DFT results

Pt(OAc)⁻ (rearranged structure) + OAc product channel of electron attachment to Pt(OAc)₂ in the gas phase
functional: ωB97M-V//ωB97X-D3(BJ)
remark: not checked against measurements
thermochemical threshold energy at 0 K: 2.82 eV

the gas-phase dissociative ionization e⁻ + GeF3(NH2) → GeF3 + NH2⁺ + 2 e⁻
functional: ωB97M-V//ωB97X-D3(BJ)
remark: not checked against measurements
thermochemical threshold energy at 0 K: 14.93 eV

gas-phase dissociative electron attachment e⁻ + InH(OtBu) → InH + OtBu⁻
functional: B2GP-PLYP-D3(BJ)//ωB97X-D3(BJ)
remark: not checked against measurements
thermochemical threshold energy at 0 K: 0.18 eV

gas-phase electron–SiHFClI collision process yielding the SiHFI⁺ fragment ion, a neutral Cl atom and 2 free electrons
functional: B2GP-PLYP-D3(BJ)//ωB97X-D3(BJ)
remark: not checked against measurements
thermochemical threshold energy at 0 K: 12.35 eV